The (100) surface of LiAgMoO4 [I-4] (10.1 Å film) was studied in r²SCAN+rVV10, where its ionization potential equals 7.10 eV. Ga<sub>4</sub>Al<sub>2</sub>AsSb<sub>5</sub>(100) [C2] (19.2 Å thick) was studied in DFT (r2SCAN), where its ionization potential equals 4.86 eV.